Simulation summary

Q: What does HSEsol give for the zinc-chlorine pair (ZnCu–ClO) in cuprous oxide (Cu₂O) (space group No. 224) (most stable geometry for each charge state) (remark: not checked against measurements)?
A: The lowest eigenvalue of the elastic dipole tensor in charge state 0 (positive for lattice expansion) is 0.4 eV, the median of the three elastic dipole tensor eigenvalues for the defect with charge 0 (positive when the crystal tends to expand) is 4.0 eV and the largest principal value of the elastic dipole tensor in charge state 0 (positive for lattice expansion) is 8.1 eV.